Calculated properties

Compound & System & Functional & Remark & Result \\
\hline
Al(CH3)3(a) → Al(CH3)2(a) + CH3(a) on fluorine-precovered molybdenum (110) at 10.7 F nm⁻² & A = 1.12 nm² & harmonic transition-state theory on RPBE//rev-vdW-DF2 & the layer rearranges into a higher form than its reference, and a lower one may exist; the layer has a lower arrangement that the search missed; the saddle has no imaginary mode on a rigid slab; may be too fast, as any rise to the separated fragments isn't counted & base-10 logarithm of the forward reaction rate constant in s⁻¹ at 200 °C 10.0; base-10 logarithm of the forward reaction rate constant in s⁻¹ at 300 °C 10.5; base-10 logarithm of the forward reaction rate constant in s⁻¹ at 400 °C 10.8 \\
B2* dissociation to 2 B* on Ru(0001) & - & harmonic transition-state theory on optB88-vdW//rev-vdW-DF2 & the same calculation in rev-vdW-DF2 missed its lab check on barriers & base-10 logarithm of the forward reaction rate constant in s⁻¹ at 200 °C 6.2; base-10 logarithm of the forward reaction rate constant in s⁻¹ at 300 °C 7.4; base-10 logarithm of the forward reaction rate constant in s⁻¹ at 400 °C 8.3; log10(k_rev/s⁻¹) at 300 °C, per site at unit coverages 7.8 \\